Formula  Symmetry  System  experimental value  Functional  Remark  Result
Bi2Os2O7  Fd-3m  -  -  PBEsol  -  volume 12.6 Å³/atom
InAlO3  R3m  -  -  AM05  -  volume 11.1 Å³/atom
monoclinic Nb3TaSe8  P2/m, monoclinic  biaxially strained by +0.5% in the (100) plane  -  r2SCAN  -  lattice constant a 5.857 Å; lattice constant b 3.508 Å; lattice constant c 13.19 Å; density 6.685 g/cm³; mean distance to the nearest neighbour 2.562 Å; shortest distance from Nb to its first shell of neighbours 2.561 Å
rhombohedral AlIn2Sc2N5  R3m, rhombohedral  -2.25% axial strain in the [0001] direction  -  PBEsol  -  volume 11.0 Å³/atom
cubic RuSrO3  -  -  RuSrO3 (perovskite, Pnma): ordered moment = 1.4 μB (for Ru, neutron diffraction)  WC  -  density of states within about 0.2 eV of the Fermi level 0.639 states/eV per atom; spin polarisation near the Fermi level 8.20 %; largest spin moment on one atom 0.856 μB
orthorhombic TiNb2HfO8  Cmm2, orthorhombic  biaxially strained by +3% in the (010) plane  -  LDA  -  largest spin moment on one atom 0.318 μB
orthorhombic GaB3N4  Imm2, orthorhombic  pressurized to 3 GPa  -  rev-vdW-DF2  doubtful  hole mass (harmonic mean over directions) 0.754 m_e
tetragonal Ga2InN3  I-4m2, tetragonal  +1% axial strain in the [001] direction  -  PBE  -  mean electron effective mass 0.06 m_e
rhombohedral GeSi4C5  R3m, rhombohedral  -  -  GFN1-xTB (tight binding)  -  hole mass (harmonic mean over directions) 0.850 m_e
Hf2ZrSnO8  R3m  -  -  PBE  -  formation energy -2.86 eV/atom
orthorhombic Au3Se2  Cmm2, orthorhombic  same cell size and shape as Cu3Se2  -  PBE  -  density of states within about 0.2 eV of the Fermi level 0.481 states/eV per atom
monoclinic Ga3PAs2  Cm, monoclinic  chemically ordered, Cm  -  MACE-MPA-0 (machine-learned potential)  -  energy relative to the Imm2 order 5.711 meV/atom
cubic ZnTlY3P4  P-43m, cubic  +1.6% axial strain in the [111] direction  -  SevenNet-0 (machine-learned potential)  -  volume 30.2 Å³/atom
SnSi4C5  P3m1  -  -  GFN1-xTB (tight binding)  -  hole mass (harmonic mean over directions) 1.085 m_e; shear modulus (Hill average) 121.4 GPa; Young's modulus (Hill average) 302.7 GPa; elastic constant C11 398.7 GPa; elastic constant C12 123.0 GPa
B1 BaS  -  -1% axial strain in the [001] direction  unstrained BaS (rock salt, Fm-3m): band gap = 3.78 eV (indirect)  PBEsol  -  calculated band gap 1.98 eV
monoclinic VRuO4  P21/c, monoclinic  biaxially strained by +2% in the (001) plane  -  PBEsol  -  calculated band gap 0.00 eV